Calculated properties

[WC] intermetallic VFePdNi in P2/m: electronic density of states near the Fermi level (within about 0.2 eV) = 0.967 states/eV per atom, average electron speed at the Fermi level = 2.710 10⁵ m/s, spin polarization near EF = -7.16 %, maximum local spin moment = 2.411 μB
[DFT (PBEsol)] zinc vanadium oxide ZnV2O4 in R3m, ferromagnetic (11-20) planes stacked antiferromagnetically (remark: doubtful: a label or description may not fit the structure that was computed): magnetic moment per atom = 0.02 μ_B/atom
[MACE-MPA-0 (machine-learned potential)] Hf1 O8 P2 Sr1 in P-3 (remark: without LO-TO splitting): ω_max(Γ) = 1148 cm-1
[HSE06 hybrid DFT] Ge1 H2 I2 in C2/m: me* = 0.33 m0
[HISS] NpSO5, sheet, +2.4% biaxial strain in its plane: magnetic moment per atom = 0.14 μ_B/atom
[SOGGA11-X] C1 Se2 in P4_2/mnm, at 2 GPa, initial structure P41212 (remark: doubtful: it includes the strain energy of another functional's geometry): relative enthalpy ΔH vs. the P42/mnm polymorph = -9.08 meV/atom
[MACE-MPA-0 (machine-learned potential)] Co3GaGe2 in P6/mmm: ΔEf = -0.27 eV atom⁻¹
[HSE06+D3(BJ)] tin selenide SnSe2 in R-3m: calculated smallest direct gap = 1.619 eV; vs lab value: SnSe2 (CdI2 type (C6), P-3m1): smallest direct gap 1.62 eV (direct transition, optical absorption)